RPBE at r²SCAN's lattice run on wurtzite GaN, Be–P defect pair (BeGa–PN), charge state +1, C1 symmetry finished: mean distance from Be to 3 N neighbours (for the defect's Be) = 1.689 Å